First-principles data

Crystal & Space group & Case & Functional & Remark & Result \\
\hline
SnSi3C2Ge2 & Cm & +1% (001) biaxial strain, out-of-plane dimension fixed & GFN1-xTB (tight binding) & - & E(ε) − E(0) 2.604 meV atom⁻¹; avg. in-plane stress (+ = tension) 2.422 GPa \\
Be3MnAu3Hg & R3 & -1.5% (0001) biaxial strain & PET-OMat-S (machine-learned potential) & - & E(ε) − E(0) 3.504 meV atom⁻¹; avg. in-plane stress (+ = tension) -2.539 GPa \\
wurtzite SiC & - & +1% (0001) biaxial strain, out-of-plane dimension fixed & DFT (LDA) & - & E(ε) − E(0) 3.938 meV atom⁻¹; avg. in-plane stress (+ = tension) 6.087 GPa \\
Sc2InAl2N5 & R-3m & +1.5% biaxial strain in the (0001) plane & PET-MAD-S 1.6 (machine-learned potential) & - & E(ε) − E(0) 7.527 meV atom⁻¹; avg. in-plane stress (+ = tension) 7.609 GPa \\
SrZn2Ge2 & I4/mmm & uniaxial [100] strain of +1% & SevenNet-l3i5 (machine-learned potential) & - & E(ε) − E(0) 0.304 meV atom⁻¹; applied uniaxial stress (σ > 0 for tension) 0.459 GPa \\
TiCu & P-6m2 & -2.4% (0001) biaxial strain & MACE-MPA-0 (machine-learned potential) & - & E(ε) − E(0) 12.14 meV atom⁻¹; avg. in-plane stress (+ = tension) -6.016 GPa \\
PdTa2S4Se2 & - & two-dimensional (2D) nanosheet, both in-plane lattice constants changed by +1% & PET-OMAD-S (machine-learned potential) & - & E(ε) − E(0) 2.123 meV atom⁻¹; mean normal membrane stress (tension positive) 1.003 N/m \\
CdInAlO4 & R3m & +2% uniaxial strain along [11-20] & DFT-PBEsol & - & E(ε) − E(0) 1.843 meV atom⁻¹; applied uniaxial stress (σ > 0 for tension) 2.498 GPa \\
NbTa2O6 & P-3m1 & -1.2% (0001) biaxial strain & CHGNet 0.3.0 (machine-learned potential) & - & E(ε) − E(0) 2.547 meV atom⁻¹; avg. in-plane stress (+ = tension) -2.864 GPa \\
CePd2Si2 & I4/mmm & -1.6% (001) biaxial strain & PW91 & doubtful: it includes the strain energy of another functional's geometry & E(ε) − E(0) 14.54 meV atom⁻¹ \\
HfZrN2 & P-3m1 & -1.5% uniaxial strain along [11-20] & MACE-MPA-0 (machine-learned potential) & - & E(ε) − E(0) 3.450 meV atom⁻¹; applied uniaxial stress (σ > 0 for tension) -6.201 GPa \\
Ga7AlAs8 & Cm & -2% biaxial strain in the (100) plane & GFN1-xTB (tight binding) & - & E(ε) − E(0) 6.829 meV atom⁻¹; avg. in-plane stress (+ = tension) -2.507 GPa \\
HfSnSSe3 & P3m1 & +3% (0001) biaxial strain, out-of-plane dimension fixed & PET-OMAD-S+D3(BJ) (machine-learned potential) & - & E(ε) − E(0) 17.45 meV atom⁻¹; avg. in-plane stress (+ = tension) 3.932 GPa \\
TiPt3Si4 & Pm & -0.75% biaxial strain in the (001) plane & DFT (r2SCAN) & - & E(ε) − E(0) 1.387 meV atom⁻¹; avg. in-plane stress (+ = tension) -1.924 GPa \\
GaAlNAs & P3m1 & -3% (0001) biaxial strain & PET-MAD-S 1.6 (machine-learned potential) & - & E(ε) − E(0) 17.73 meV atom⁻¹; avg. in-plane stress (+ = tension) -5.922 GPa \\
Cd6Se5Te & R3 & uniaxial [0001] strain of +2% & bond-order (force field) & - & E(ε) − E(0) 2.007 meV atom⁻¹; applied uniaxial stress (σ > 0 for tension) 1.198 GPa \\
CoWP & Pnma & +3.6% [001]/[100] shear strain & PET-OMAD-S (machine-learned potential) & - & E(ε) − E(0) 5.754 meV atom⁻¹; shear stress component 4.495 GPa \\
Si & C2/m & -0.8% biaxial strain in the (001) plane & DFT (r2SCAN) & - & E(ε) − E(0) 1.440 meV atom⁻¹; avg. in-plane stress (+ = tension) -1.388 GPa \\
Hf2SnSiO8 & I-4m2 & -4.5% (110) biaxial strain, out-of-plane dimension fixed & DFT (r2SCAN) & - & E(ε) − E(0) 87.91 meV atom⁻¹; avg. in-plane stress (+ = tension) -28.48 GPa \\
Li6ZnO4 & P42/nmc & +1.5% biaxial strain in the (001) plane, other dimensions held & DFT-PBE & - & E(ε) − E(0) 2.292 meV atom⁻¹; avg. in-plane stress (+ = tension) 3.125 GPa \\
Si3Ge2Sn & P3m1 & +3.6% (0001) biaxial strain & PET-OMat-S (machine-learned potential) & - & E(ε) − E(0) 25.94 meV atom⁻¹; avg. in-plane stress (+ = tension) 4.501 GPa \\
α-Ta5Si3 & I4/mcm & +1% biaxial strain in the (001) plane, other dimensions held & SevenNet-l3i5 (machine-learned potential) & - & E(ε) − E(0) 4.766 meV atom⁻¹; avg. in-plane stress (+ = tension) 4.659 GPa \\
Hf3S4Se2 & - & two-dimensional (2D) nanosheet, uniaxially strained in-plane by -1%, normal to a shortest lattice vector & SevenNet-0 (machine-learned potential) & - & E(ε) − E(0) 0.680 meV atom⁻¹; 2D uniaxial stress σ (positive in tension) -0.557 N/m \\
beta-InSe & P63/mmc & +1.6% biaxial strain in the (0001) plane, other dimensions held & r²SCAN+D4 & - & E(ε) − E(0) 4.204 meV atom⁻¹; avg. in-plane stress (+ = tension) 1.359 GPa \\
SiO2 & P6422 & uniaxial [1-100] strain of +2.4% & non-SCC DFTB (tight binding) & - & E(ε) − E(0) 2.919 meV atom⁻¹; applied uniaxial stress (σ > 0 for tension) 3.066 GPa \\
Fe5Ni3 & C222 & -1% (001) biaxial strain & EAM (force field) & doubtful: it relaxed to a cell whose proportions differ from the given one's by over 8% & E(ε) − E(0) 4.150 meV atom⁻¹; avg. in-plane stress (+ = tension) -6.277 GPa \\
Cu2GaAlO4 & P-3m1 & +3% (0001) biaxial strain & MACE-MPA-0 (machine-learned potential) & - & E(ε) − E(0) 15.91 meV atom⁻¹; avg. in-plane stress (+ = tension) 7.396 GPa \\
InGa2N3 & Cm & +1% biaxial strain in the (100) plane & GFN1-xTB (tight binding) & - & E(ε) − E(0) 1.297 meV atom⁻¹; avg. in-plane stress (+ = tension) 1.440 GPa \\
B-Nb2O5 & C2/c & uniaxial [100] strain of -0.5% & SevenNet-0 (machine-learned potential) & - & E(ε) − E(0) 0.178 meV atom⁻¹; applied uniaxial stress (σ > 0 for tension) -0.898 GPa \\
InGa3N4 & Cm & -0.5% (100) biaxial strain & CHGNet 0.3.0 (machine-learned potential) & - & E(ε) − E(0) 0.470 meV atom⁻¹; avg. in-plane stress (+ = tension) -1.177 GPa \\
Sr2ZrRuO6 & I4/m & -1.6% biaxial strain in the (100) plane & MACE-MPA-0 (machine-learned potential) & - & E(ε) − E(0) 5.702 meV atom⁻¹; avg. in-plane stress (+ = tension) -4.303 GPa \\
zincblende InP & F-43m & +1.2% (001) biaxial strain & GFN1-xTB (tight binding) & - & E(ε) − E(0) 1.817 meV atom⁻¹; avg. in-plane stress (+ = tension) 0.908 GPa \\